First-principles data

Task: estimate the r²SCAN+rVV10 result for Ba3(BO3)As [P63/mmc].
Answer: heat of formation -2.58 eV per atom

Task: estimate the r²SCAN+rVV10 result for β-caesium lead triiodide.
Answer: magnetic moment per atom 0.00 μ_B/atom